Calculated properties

lithium tantalate in R3c, LiNbO3-type phase, stretched in the [10-11] direction under uniaxial stress conditions / r²SCAN / E (small strain): 238 GPa